First-principles data

When a neutral Sn interstitial in monoclinic TiSnSe₂Te₂ (P2/m) (24-atom cell) is calculated with OFR2, the density of states within about 0.4 eV of the Fermi energy is 0.388 states/eV per atom.
We ran hybrid DFT (HSE06) on vanadium incorporated on the Ti sublattice (next to 8 Rh and 4 Ti) in tetragonal Ti₃IrRh₂ (P4/mmm) (1 in 12) (remark: doubtful) and found that its total spin moment ms of the cell is 3.406 μ_B.
We ran r2SCAN+rVV10 on Fe incorporated on the Rh sublattice in skutterudite RhAs₃ (1 in 8) and found that its computed gap between the highest occupied and lowest unoccupied levels is 0.000 eV.
We ran DFT (PBEsol) on a slab cut parallel to the (001) plane of SrIr₄Ga₂Ge₄ (about 9 Å thick (on the ordered crystal's own axes), with Pb for the outermost Ge) and found that its density of states within about 0.2 eV of the Fermi energy is 0.405 states/eV per atom.